First-principles data

| Formula | Case | Functional | Remark | Lower bound on log10(r<sub>uptake</sub> on Mo(110) / r<sub>uptake</sub> on SiO<sub>2</sub>) at 250 °C | Lower bound on log10(r<sub>uptake</sub> on Mo(110) / r<sub>uptake</sub> on SiO<sub>2</sub>) at 400 °C | Lower bound on log10(r<sub>uptake</sub> on Mo(110) / r<sub>uptake</sub> on SiO<sub>2</sub>) at 550 °C | log10(uptake rate on Mo(110) / uptake rate on SiO<sub>2</sub>) at 250 °C, upper limit | log10(uptake rate on Mo(110) / uptake rate on SiO<sub>2</sub>) at 400 °C, upper limit | log10(uptake rate on Mo(110) / uptake rate on SiO<sub>2</sub>) at 550 °C, upper limit |
|---|---|---|---|---|---|---|---|---|---|
| bare Mo(110) vs. a-SiO<sub>2</sub> (4.1 OH/nm²) | initial uptake of MoCl5 after the inhibitor 1-hexyne (100 Pa; a layer with a one-molecule gap in each cell wherever it stays), P<sub>prec</sub> = 10 Pa | transition-state theory on optB88-vdW//r2SCAN+rVV10 (no better than guessing on published processes) | r2SCAN+rVV10 missed its lab check on sticking probabilities; first steps on ideal surfaces, not a film's selectivity; one patch of a glass that a learned potential made; the limits are for a further step that takes 1 s or no time; the slab has a lower form; this approach missed its lab check on selectivity; uptake on Mo(110) is rough; uptake on SiO2 may be too low | -2.3 | -5.4 | -7.1 | -0.4 | -0.8 | -0.9 |